Calculated properties

Formula	Symmetry	Functional	Net moment [μB per atom]
Ba3Lu4O9	R32	r2SCAN meta-GGA	0.0
Y₆SbS₆	R-3, rhombohedral	r2SCAN meta-GGA	0.0
Ba3Si6O7(CN2)2N4	P1	PBE0	0.0
ZnCuAgSiTe₄	I-4, tetragonal	r2SCAN+rVV10	0.0